compound, space group, case, theory, atomic spin population (Voronoi partitioning) [electrons]
β-trisilicon tetranitride, #176, "C_i, charge 0, spin 1, about Cs symmetry, nucleus: Si with 4 N at 1.73 to 1.74 Å, 5.25 Å from the atom with the most spin", DD-PBE0 on HSE06 geometries, 0.003